DFT results

1. Ta₄NbN₅ (P6̄m2), substitutional C on the N site (C_{N}) (site 2 of 3), 20% C: DFT-PBE DOS within ~0.4 eV of EF 0.271 states/eV per atom
2. CaZrO₃ (P3m1): DFT-PBE lowest zone-center optical phonon frequency (negative if imaginary) 164.0 cm-1